First-principles data

| Crystal | Space group | Case | Method | Remark | Result |
|---|---|---|---|---|---|
| oxygen interstitial in a-InGaZnO$_4$ | - | at a site where it rests at charge 0 as a peroxide ion, with O bonded to In at 2.24 Å, In at 2.25 Å, In at 2.30 Å, and O bonded to Ga at 2.09 Å, Ga at 2.32 Å | HSE06 (relaxed in HSE06) | a learned potential made the glass; not checked against measurements, and a related check on crystals missed; one site in one model | transition level below conduction band (0/-1) 0.96 eV; transition level below conduction band (-1/-2) 1.20 eV; transition level above valence band (0/-2) 1.34 eV; transition level above valence band (0/-1) 1.46 eV; transition level above valence band (-1/-2) 1.22 eV |
| an isolated pair of neutral B and C atoms | - | lowest electronic state found, head-on collision, by centre-of-mass energy | scalar-relativistic LDA | not checked against measurements | distance of closest approach (at 1000 eV) 0.1763 Å; distance of closest approach (at 3000 eV) 0.0877 Å |
| aqueous [TiO(H2PO4)(H2O)4]⁺ | - | octahedral, singlet, ligand bound by 1 phosphoryl O, protonated at phosphoryl O ×2; ligand, in any protonation state: phosphate | B3LYP-D4/C-PCM with 12 explicit outer waters | - | mean bond length from Ti to the ligand's phosphoryl O 1.977 Å; mean bond length from Ti to oxo 1.636 Å; mean bond length from Ti to water 2.218 Å; number of hydrogen bonds donated to the outer waters 8; number of hydrogen bonds accepted from the outer waters 4 |
| gas-phase ion-pair formation e⁻ + Mn(MeCp)(CO)2 → Mn(MeCp)(CO)⁻ + CO⁺ + e⁻ | - | - | PBE0-D3(BJ)//ωB97X-D3(BJ) | not checked against measurements; a ground state's spin is unsure | thermochemical threshold energy at 0 K 14.52 eV |
| reaction CoCp2* + O* → Co(cyclo[CCHCHCHCH])(Cp)* + OH* on Co(0001) | - | - | harmonic transition-state theory on RPBE//rev-vdW-DF2 | - | log10 of the forward rate constant in s⁻¹ (200 °C, per site at unit coverages) 1.9; log10 of the forward rate constant in s⁻¹ (300 °C, per site at unit coverages) 3.7; log10 of the forward rate constant in s⁻¹ (400 °C, per site at unit coverages) 5.0; log10 of the backward rate constant in s⁻¹ (300 °C, per site at unit coverages) 1.4 |
| reaction Ru(EtCp)2(g) + 37/3 O3(g) → Ru(s) + 14 CO2(g) + 9 H2O(g) | - | - | ωB97M(2) with measured sublimation enthalpies | the same calculation in ωB97M-V missed its lab check | reaction enthalpy at 298 K -101.69 eV |
| TiHNF* → TiHF* + N* on TiN(100) (N/Ti-terminated) | - | - | rev-vdW-DF2 | - | Ti-N distance in the transition state (breaking bond) 2.97 Å; magnitude of the transition state's imaginary frequency (rigid slab) 54 cm-1; net Bader charge on the adsorbate in the transition state -0.78 e; zero-point correction to the forward barrier -0.04 eV |
| (21$\bar{3}$2) twin boundary in hcp Re | - | - | RPBE | the same calculation in r2SCAN missed its lab check | grain boundary energy 1.472 J/m² |
| stepwise complex formation reaction [CrF(H$_2$O)$_5$]²⁺ + F⁻ ⇌ [CrF$_2$(H$_2$O)$_4$]⁺ + H$_2$O in aqueous medium | - | - | ωB97M-V/SMD//B3LYP-D4 with 12 explicit outer waters | this method missed its lab check; the method's mean absolute error on like measurements is 1.8 log units | log10 of the binding constant at 25 °C 3.1; standard Gibbs energy of reaction at 25 °C -17.6 kJ/mol |
| a free-standing (001) film of 6 cation layers cut from monoclinic (P21/c) HfO2 | - | 2×1 cell, bare, doped with 2 N for O and 1 O vacancy per 53 Å² cell, dopants in the middle layers | one-shot HSE06 on r2SCAN+rVV10 orbitals and geometries | not checked against measurements; the k-mesh can miss a band edge | ionisation energy (face with the higher vacuum level) 7.82 eV; ionisation energy (face with the lower vacuum level) 7.67 eV; electron affinity (face with the higher vacuum level) 3.36 eV; electron affinity (face with the lower vacuum level) 3.21 eV; computed band gap (counting any surface states) 4.5 eV |
| amorphous In-Ga-Zn-O (In:Ga:Zn = 3:1:2) | - | O atom (bonded to 1 In, 1 Ga and 1 Zn; to 1 In, 1 Ga and 2 Zn without the defect; 3.10 Å from the defect) at interstitial H (charge +1; as a hydroxyl; nearest metals In at 2.5 Å, Zn at 2.5 Å, Zn at 2.5 Å, Ga at 2.7 Å and Ga at 3.0 Å) | LAK on r2SCAN geometries | such values missed their lab check; a learned potential made the glass | quadrupole coupling C_Q of ¹⁷O 3.57 MHz |
| clean Cu(111) surface | - | C atom (in C3H11AlN; bonded to 3 H and N; one of 3 alike) of reacted AlH3(NMe3) (split into C3H11AlN (on Cu) and H (on Cu)), adsorbed at an areal density of 1.14/nm² | r2SCAN ΔSCF on r2SCAN+rVV10 geometries | not checked against measurements; other products may be lower | initial-state part of the C 1s shift (relative to C bonded to 3 H and N in gaseous AlH3(NMe3), after adding the adsorbate-free surface's work function) 1.28 eV |
| surface dissociation step C$_2$H$_2$(ad) → 2 CH(ad) on Ti$_5$Si$_3$(0001), Si/Ti termination | - | - | optB88-vdW//rev-vdW-DF2 | not checked against measurements; the program warned about an electronic state | reaction energy (each species adsorbed separately) 0.41 eV |
| amorphous In-Zn oxide (In:Zn = 5:1) | - | 102 O atoms, defect-free, quenched sample 1 | r2SCAN | not checked against measurements; a learned potential made the glass | standard deviation over atoms of the initial-state O 1s shift 0.31 eV; lowest initial-state O 1s binding-energy shift (relative to their mean) -0.86 eV; highest initial-state O 1s binding-energy shift (relative to their mean) 0.69 eV |
| the reaction Mo(N(CH3)2)N* → Mo(N(CH3)2)* + N* on Mo/N-terminated β-Mo2N(001) | - | - | RPBE//rev-vdW-DF2 | this method puts whole depositions too far uphill | reaction energy (each species adsorbed separately) 0.64 eV |
| an isolated pair of neutral Rb and W atoms | - | lowest electronic state found, head-on collision, by centre-of-mass energy | scalar-relativistic r2SCAN | not checked against measurements; lacks spin-orbit coupling, which matters here | distance of closest approach (at 1 eV) 2.306 Å; distance of closest approach (at 3 eV) 2.072 Å; distance of closest approach (at 10 eV) 1.771 Å; distance of closest approach (at 30 eV) 1.488 Å; distance of closest approach (at 100 eV) 1.190 Å |
| near-interface oxygen vacancy in a-HfO$_2$/a-Al$_2$O$_3$ | - | 0.9 Å into the amorphous Al2O3 from interface 1, total charge 0, reaction: the O vacancy + H2 → 2 H on its cations | HISS + transition-state theory with a kT/h prefactor | one path at one site in one model; the products have a lower arrangement; not checked against measurements | log10 of the zero-point-corrected reverse rate per second (at 125 °C) -5.4; log10 of the zero-point-corrected reverse rate per second (at 400 °C) 2.3 |
| gaseous Zr(NMe2)3(OiPr) | - | - | PBE0-D3(BJ) | - | Zr-N distance (centre to ligand) 2.047 Å; Zr-O distance (centre to ligand) 1.945 Å; intrinsic atomic orbital charge on the central Zr 1.43 e; Bader charge on the central Zr 2.45 e |
| the gas-phase dissociation i-C4H10 → iPr + CH3 | - | parent molecule: isobutane | r2SCAN-D4//ωB97X-D3(BJ) | not checked against measurements | bond dissociation energy at 0 K 3.28 eV |
| fragmentation of adsorbed Mo(CO)5 into Mo(CO)4 and CO adspecies on Si-terminated t-MoSi2(112) | - | - | rev-vdW-DF2 | - | Mo-C distance in the transition state (breaking bond) 2.65 Å; magnitude of the transition state's imaginary frequency (rigid slab) 20 cm-1; net Bader charge on the adsorbate in the transition state -0.78 e; zero-point correction to the forward barrier -0.04 eV |
| HfSiO4 | I41/amd | N on O's site, charge +2, spin 1/2, about C1 symmetry, nucleus: O with 1 N at 1.41 Å, 1 Si at 1.77 Å and 2 Hf at 2.46 to 2.49 Å, 1.41 Å from the atom with the most spin | PBEsol on HSE06 geometries | a lower, rearranged state exists | isotropic ¹⁷O hyperfine coupling a -12.3 MHz; axial ¹⁷O hyperfine coupling b (A∥ = a + 2b) -14.2 MHz; quadrupole coupling eQVzz/h of ¹⁷O -11.9 MHz; net spin on the atom (in its Voronoi cell) 0.075 electrons |
| amorphous SiO2 | - | reaction Si-O + HCl → Si-Cl + H-O of one molecule with one Si-O bond, at one 1.62 Å bond picked for a low transition state, with the attacked Si bonded to 4 O, and the leaving O to 2 Si at an angle of 128° to the bond | PBE0-D3(BJ) on r2SCAN+rVV10 geometries | a learned potential made the glass; the highest of 2 saddles; a higher saddle may lie on the way | computed gap of the cell at Γ (at the transition state) 7.33 eV |
| reaction Ti(CH3)2Cp2(g) + 7 AlH3(N(CH3)3)(g) → Al3Ti(s) + 2 AlCp(g) + 2 AlH2(CH3)(g) + 7 N(CH3)3(g) + 17/2 H2(g) | - | - | RPBE//rev-vdW-DF2 | this method missed its lab check, putting depositions too far uphill | electronic reaction energy 1.22 eV; reaction free energy with each gas at 1 bar (200 °C) -6.68 eV; reaction free energy with each gas at 1 bar (300 °C) -8.19 eV; reaction free energy with each gas at 1 bar (400 °C) -9.70 eV |
| hafnium | P6$_3$/mmc, #194 | interstitial Cu (Cu$_{\mathrm{i}}$) diffusion | optB86b-vdW on r2SCAN geometries | the same calculation in r2SCAN missed its lab check; a lower path may be missing | energy of the highest saddle above the substitutional guest 2.11 eV |
| bimolecular gas-phase abstraction step CH$_3$ + TaI$_5$ → CH$_3$I + TaI$_4$ | - | - | r2SCAN-D4//ωB97X-D3(BJ) | the same calculation in ωB97M-V missed its lab check on activation energies; strong spin-orbit coupling is left out | activation enthalpy at 298 K (from separated reactants, doublet path) -2.2 kJ/mol |
| columnar-ordered La-substituted wurtzite AlN (La on 25% of cation sites, filled columns parallel to the c axis) | - | supercell of Al$_{36}$La$_{12}$N$_{48}$, σ$_{ij}$ = 0 for all components | r2SCAN | the same calculation in r2SCAN+rVV10 missed its lab check | electromechanical coupling kt² 1.4 % |
| clean W(110) surface | - | (cyclopentadienyl)tris(dimethylamido)hafnium adsorbed on a full inhibitor layer of 1-hexyne (bound by BuCCH → C6H9* + ½ H2; 5.4 per nm²), 1.48 nm² of surface per supercell | transition-state theory on optB88-vdW//r2SCAN+rVV10 | not checked against measurements; with estimated vibrations | log10 of the rate constant of molecular desorption in s⁻¹ (150 °C) 10.5; log10 of the rate constant of molecular desorption in s⁻¹ (250 °C) 12.1 |
| transition structure for gas-phase silyl-group transfer between MoO$_2$Cl$_2$ and SiHCl$_3$ to form MoO$_2$(SiCl$_3$)Cl and HCl | - | singlet reaction channel | ωB97X-D3(BJ) | - | magnitude of the imaginary frequency 581 cm-1; Mo-H distance (additional bond between the two reactants) 1.99 Å; Mo-H Mayer bond order (additional bond between the two reactants) 0.19; total Hirshfeld charge on the first reactant's atoms -0.05 e |
| unsupported (111) nanosheet comprising 5 cationic layers of m-ZrO$_2$ (P21/c) | - | bare surfaces | r2SCAN on r2SCAN+rVV10 geometries | not checked against measurements | surface energy (mean of both faces) 1.3 J/m²; energy relative to the bulk monoclinic (P21/c) phase 413.4 meV per cation; magnitude of the difference between its faces' vacuum levels 0.00 eV |
| bimolecular oxidative-addition reaction between RuCl2(CO)2(g) and Si2H6(g) producing Ru(SiH3)2Cl2(CO)2(g) | - | - | ωB97X-D3(BJ) | - | activation entropy at 298 K and 1 bar (from separated reactants, triplet path) -158.6 J/(mol K); zero-point contribution to the activation enthalpy (from separated reactants, triplet path) 2.5 kJ/mol |
| bare GaP(110) | - | reaction Mg (adatom) + Ga (top layer) → Mg (top layer) + Ga (adatom) (an adatom's exchange into the top layer), slab model with a 1.25 nm² lateral cell | ωB97M-V//r2SCAN+rVV10 | not checked against measurements | activation barrier 1.24 eV; reverse barrier (from an intermediate) 1.16 eV |
| amorphous TiO$_2$ with 4.1 OH per 100 Å² of surface | - | reaction O-H* + MoO2Cl2 → O-MoO2Cl* + HCl at a full inhibitor layer of acetylacetone (enol) (bound by Hacac + OH* → C5H7O2* + H2O; 2.0 per nm²), less one molecule per cell,, 1.46 nm² of surface per supercell | ωB97M-V//r2SCAN+rVV10 | not checked against measurements; one patch of a glass that a learned potential made | reaction energy (from the separated reactants to the separated products) -0.45 eV |